crystal, symmetry, case, theory, remark, result
"indium gallium oxide (amorphous, 1 In per 2 Ga)", -, "O atom (bonded to 1 In and 2 Ga; 3.05 Å from the defect) at interstitial H (charge -1; as a hydroxyl; nearest metals Ga at 2.3 Å, Ga at 2.6 Å, Ga at 2.7 Å, In at 2.8 Å and Ga at 3.1 Å)", LAK on r2SCAN geometries, "such values missed their lab check; a learned potential made the glass; metals trap two of the electrons, and in HSE06 such forms are almost never as stable as charge +1; includes a lasting rearrangement of the glass", quadrupole coupling C_Q of ¹⁷O 5.01 MHz
dissociative ionization of gaseous YO(OH) into Y(OH) + O⁺ + 2 e⁻ by electron impact, -, -, r2SCAN-D4//ωB97X-D3(BJ), not checked against measurements, thermochemical threshold energy at 0 K 20.33 eV
AgCd, Pm-3m, r2SCAN structure, DFT (r2SCAN), the lattice has imaginary phonons at 295 K in one or more functionals, product ρλ of resistivity and mean free path (constant mean free path) 9.08 ×10⁻¹⁶ Ω m²
(111) slab in vacuum with 4 cation layers cleaved from bulk cubic HfO2 (space group P-43m), -, "bare, held to its symmetry", LDA on r2SCAN+rVV10 geometries, not checked against measurements; keeps its phase only while its symmetry is held, surface energy (mean of both faces) 1.42 J/m²; energy relative to the bulk monoclinic (P21/c) phase 619.5 meV per cation; magnitude of the difference between its faces' vacuum levels 0.05 eV
(0001) face of β-Si3N4 bearing 6.0 NH2 and 6.0 NH per 100 Å², -, "reaction N-H* + SiH3(NMe2) → N-SiH3* + HNMe2 (first ligand exchange), 1.50 nm² cell", transition-state theory on r2SCAN+rVV10, this method missed its lab check on barriers, "log10 of the rate of crossing the barrier in s⁻¹ (from the gas at 1 Torr, per free site, 100 °C) -9.4; log10 of the rate of crossing the barrier in s⁻¹ (from the gas at 1 Torr, per free site, 200 °C) -7.4; log10 of the rate of crossing the barrier in s⁻¹ (from the gas at 1 Torr, per free site, 300 °C) -6.0; log10 of the rate of crossing the barrier in s⁻¹ (from the gas at 1 Torr, per free site, 400 °C) -5.1; log10 of the rate constant of crossing the barrier in s⁻¹ (from the adsorbed state, 100 °C) -2.3; log10 of the rate constant of crossing the barrier in s⁻¹ (from the adsorbed state, 200 °C) 0.7"
atomic carbon adsorbed as a layer on Si-terminated Mo5Si3(110), -, 1.01 nm² cell, r2SCAN+rVV10//rev-vdW-DF2, not checked against measurements; the surface itself rearranges; lies above a mixture of thinner and denser layers in rev-vdW-DF2, "mean formation energy per adsorbate (6.0 per nm², against CH4(g) and H2(g)) 2.52 eV"
single In atom on suspended single-layer 1H-TaS2 with one V_S in the top face, -, -, r2SCAN+rVV10 on rev-vdW-DF2 geometries, "not checked against measurements; noisy, as this method makes the sheet falsely magnetic", barrier to pass through the sheet from where it lands (from above) 4.29 eV; barrier to pass through the sheet from where it lands (from below) 4.48 eV
Mo(321): cyclo[C(CHCH2)CHCHCHCHCH]* → cyclo[C(CHCH)CHCHCHCHCH]* + H*, -, -, optB88-vdW//rev-vdW-DF2, not checked against measurements, reaction energy (each species adsorbed separately) -0.19 eV
the gas-phase ion-pair formation e⁻ + Zn(O2CH)2 → Zn(O2CH)⁺ + O2CH⁻ + e⁻, -, -, r2SCAN-D4//ωB97X-D3(BJ), not checked against measurements, thermochemical threshold energy at 0 K 9.41 eV
"dissociative electron ionisation of an isolated TaF2Cl3 molecule into TaF2Cl2⁺, atomic chlorine and 2 outgoing electrons", -, -, PBE0-D3(BJ)//ωB97X-D3(BJ), not checked against measurements, thermochemical threshold energy at 0 K 11.34 eV
"(OH + H)/Ge(100)-(2×1) (one pair per dimer, all OH on one side of the row)", -, surface O atom (bonded to H and Ge; level with the surface's top heavy atom; one of 4 alike), r2SCAN ΔSCF on r2SCAN+rVV10 geometries, -, "core-level O 1s binding energy (from the vacuum level, calibrated to one measured line) 536.06 eV"
low-density a-InGaZnO4 model with ρ = 4.75 g·cm⁻³, -, "Zn atom (bonded to 3 O and 1 H; to 3 O without the defect; 1.87 Å from the defect) at interstitial H (charge -1; as H on metal; nearest metals In at 1.9 Å, Zn at 1.9 Å, In at 2.3 Å, Ga at 3.1 Å and In at 3.3 Å)", HSE06 on r2SCAN geometries, "such values missed their lab check; a learned potential made the glass; usually not the lowest form at this charge; includes a lasting rearrangement of the glass; the sign means little, as η is near 1", quadrupole coupling C_Q of ⁶⁷Zn -37.8 MHz
gas-phase reaction Ru(cod)(CO)3 → Ru(CO)3 + cod, -, "cod: 1,5-cyclooctadiene", ωB97M-V//PBE0-D3(BJ), not checked against measurements, bond dissociation enthalpy at 298 K 242.8 kJ/mol; Gibbs energy of reaction at 298 K and 1 bar 183 kJ/mol; Gibbs energy of reaction at 500 K and 1 bar 141 kJ/mol; Gibbs energy of reaction at 700 K and 1 bar 99 kJ/mol
gaseous AlMe(SiH3)⁻, -, anion of: methyl(silyl)aluminium, ωB97M-V//ωB97X-D3(BJ), -, ground-state spin multiplicity 1
Ruddlesden-Popper Ba2ZrO4, -, "stress-free, space group I4/mmm, the ideal Ruddlesden-Popper cell's axes a ≤ b, single domain at 0 K and fixed strain", r2SCAN+rVV10 with PBEsol's Born charges and ε∞, functionals give different space groups, static permittivity along a 40.5; static permittivity along b 40.5; static permittivity along c 19.7
4H-SiC, P63mc, "B on C's site next to O on C's site, 4H polytype, charge -1, on the C site with 4 Si at 1.89 Å", DFT (r2SCAN), such values missed their lab check; the frozen core may make Si's shifts 10 to 20% too large, initial-state Si 2p binding-energy shift from the perfect crystal (one atom 4.2 Å from the defect's centre) -0.22 eV
h-boron nitride, "P6_3/mmc, no. 194", "H–H defect pair (H_i–H_i), at the measured lattice, charge -1, spin 1/2, about C2h symmetry, nucleus: N with 3 B at 1.43 to 1.49 Å, 2.25 Å from the atom with the most spin, mean of 4 alike", hybrid DFT (HSE06), this charge is never the stable one, principal ¹⁴N hyperfine value (smallest in size) 4.08 MHz; principal ¹⁴N hyperfine value (middle in size) 4.23 MHz; principal ¹⁴N hyperfine value (largest in size) 10.3 MHz; core-polarization part of the isotropic ¹⁴N hyperfine coupling -1.64 MHz
silicon (100)-(2×1) with a single hydrogen on each dimer atom, -, "removal of one surface atom as SiH(g), 1.18 nm² cell", HSE06//r2SCAN+rVV10, not checked against measurements; an upper bound, "removal energy (at the easiest site found, with any ligands taken from the surface) 6.86 eV"
free-standing (110) slab of tetragonal (P42/nmc) ZrO2 with 6 cation layers, -, "indexed on a 3.6 × 3.6 × 5.2 Å cell, with 1 NH3 taken up on each face per 26 Å² cell", r2SCAN+rVV10, not checked against measurements; it may have no barrier to the lower form; sensitive to the arrangement of H; only metastable, spacing between cation layers 1 and 2 (counted from the face with the higher vacuum level) 2.565 Å; spacing between cation layers 2 and 3 (counted from the face with the higher vacuum level) 2.546 Å; spacing between cation layers 3 and 4 (counted from the face with the higher vacuum level) 2.546 Å; spacing between cation layers 4 and 5 (counted from the face with the higher vacuum level) 2.566 Å; spacing between cation layers 5 and 6 (counted from the face with the higher vacuum level) 2.527 Å
intermediate of the gas-phase reaction SiCl(CH3)3 + Si(CH3)(OSiH3)3 → Si(CH3)4 + SiCl(OSiH3)3, -, "singlet, whose only reacting bonds are the old Si-C and the new Si-C; second reactant: a molecular model of a methyl; surface modeled: a low-k organosilicate", PW6B95-D3(BJ)//ωB97X-D3(BJ), not checked against measurements, enthalpy at 298 K relative to the separated reactants 189.8 kJ/mol
one Ru atom on free-standing monolayer 1T-PtSe2 with one Se vacancy in the upper face, -, -, r2SCAN+rVV10, this method missed its lab check, "binding energy (at its deepest site, against the free atom, positive if bound) 5.20 eV; energy relative to bulk Ru (at its deepest site) 1.47 eV; energy relative to an adatom on the pristine sheet (at its deepest site) -2.18 eV"
second intermediate in the aqueous cleavage of the B-O bond of B(OH)2-OPO(OH)2 (a cluster model of borophosphosilicate glass) by water (helped by H3PO4), -, "3 further explicit waters, etchant at 1 mol/L, associative path; at this point: adduct", B3LYP-D4/C-PCM, -, B-O distance (bond to the leaving group) 1.489 Å
La2SnZn5, "Cmcm, no. 63", "r2SCAN structure, axes a < c < b", r2SCAN + Boltzmann transport with a constant mean free path, not checked against measurements, "transverse orbital magnetoresistance Δρ/ρ (averaged over three axes, with field times mean free path at 100 T nm) 3.1 %; transverse orbital magnetoresistance Δρ/ρ (averaged over three axes, with field times mean free path at 1000 T nm) 74 %; longitudinal orbital magnetoresistance Δρ/ρ (averaged over three axes, with field times mean free path at 100 T nm) 1.6 %; longitudinal orbital magnetoresistance Δρ/ρ (averaged over three axes, with field times mean free path at 1000 T nm) 32 %"
wolfram, "Im-3m, no. 229", "interstitial fluorine at an edge dislocation with Burgers vector along ⟨100⟩, Burgers vector ⟨100⟩, line along ⟨011⟩, glide plane (011), one defect per 8.9 Å of line", r2SCAN on PBEsol geometries, this method missed its lab check, binding energy to the dislocation (positive if they attract) 5.07 eV